Calculated properties

At the rev-vdW-DF2 level, Cr/m-ZrO2(-111) (single adatom, clean surface) (remark: the same calculation in r2SCAN+rVV10 missed its lab check on barriers; assumes that the spin changes freely along the path) shows a hopping diffusion barrier in the easiest direction of 0.873 eV. At the rev-vdW-DF2 level, a single chlorine adatom on a bare InP(110) surface (remark: the same calculation in r2SCAN+rVV10 missed its lab check on barriers) shows a hopping diffusion barrier in the easiest direction of 0.237 eV. At the PBEsol level, an isolated Nb adatom on a 1T-SnS2 monolayer (remark: the same calculation in r2SCAN+rVV10 missed its lab check on barriers) shows a hopping diffusion barrier in the easiest direction of 1.045 eV. According to RPBE, a single Ni atom adsorbed on the Al(111) surface at a biaxial tensile strain of 1.5% (remark: not checked against measurements) has a hopping diffusion barrier in the easiest direction of 0.087 eV and a barrier for exchange with a surface atom of 0.075 eV. At the r2SCAN+rVV10 level, a N adatom on Ru(10-10) (remark: this method missed its lab check on barriers; the slab's magnetism may be an artefact) shows a hopping diffusion barrier in the easiest direction of 0.659 eV. According to RPBE, a single vanadium adatom on a bare RuAl(110) surface (remark: the same calculation in r2SCAN+rVV10 missed its lab check on barriers; functionals disagree on its spin) has a hopping diffusion barrier in the easiest direction of 1.078 eV and a hopping diffusion barrier in the second easiest direction of 1.094 eV. According to RPBE, a N adatom on Mo(100) (remark: the same calculation in r2SCAN+rVV10 missed its lab check on barriers; probably depends on the cell's size) has a hopping diffusion barrier in the easiest direction of 0.882 eV. At the PBEsol level, an isolated Co atom on Rh(111) precovered with 1/4 monolayer of C (remark: not checked against measurements; the search for paths was incomplete; a lower route may have been missed; the added element's arrangement is assumed) shows a hopping diffusion barrier in the easiest direction of 1.811 eV. At the RPBE level, a single P adatom on Au(100) (remark: the same calculation in r2SCAN+rVV10 missed its lab check on barriers) shows a hopping diffusion barrier in the easiest direction of 0.877 eV. According to r2SCAN+rVV10, a single zinc adatom on a bare AlN(10-10) surface (remark: this method missed its lab check on barriers) has a hopping diffusion barrier in the easiest direction of 0.460 eV and a hopping diffusion barrier in the second easiest direction of 0.763 eV. According to rev-vdW-DF2, P adatom on bare TiN(111), Ti-terminated (remark: the same calculation in r2SCAN+rVV10 missed its lab check on barriers; the search for paths was incomplete; the program warned about an electronic state) has a hopping diffusion barrier in the easiest direction of 0.228 eV. At the RPBE level, an Au adatom on Ir(110) (remark: the same calculation in r2SCAN+rVV10 missed its lab check on barriers) shows a hopping diffusion barrier in the easiest direction of 0.384 eV, a hopping diffusion barrier in the second easiest direction of 0.639 eV and a barrier for exchange with a surface atom of 1.222 eV. According to RPBE, an isolated Co adatom on Co-doped Ta(110) (25% substitution in the first layer) (remark: not checked against measurements; it's partly embedded in the top layer; functionals disagree on its spin; the slab's magnetism may be an artefact; the added element's arrangement is assumed) has a hopping diffusion barrier in the easiest direction of 1.019 eV and a barrier for exchange with a surface atom of 0.024 eV. According to RPBE, a single Re adatom on Pt(111) (remark: the same calculation in r2SCAN+rVV10 missed its lab check on barriers) has a hopping diffusion barrier in the easiest direction of 0.498 eV and a barrier for exchange with a surface atom of 0.701 eV. At the r2SCAN+rVV10 level, isolated Pt_ad on H:Si(100)-(2×1) (one Si–H bond per dimer atom) (remark: this method missed its lab check on barriers; the adatom is metastable, as it's lower once it enters or rearranges the surface; it may sink or react before it hops) shows a hopping diffusion barrier in the easiest direction of 0.350 eV and a hopping diffusion barrier in the second easiest direction of 0.821 eV. At the PBEsol level, a Fe adatom on Ti(0001) (remark: the same calculation in r2SCAN+rVV10 missed its lab check on barriers; the program warned about an electronic state; functionals disagree on its spin) shows a hopping diffusion barrier in the easiest direction of 0.298 eV.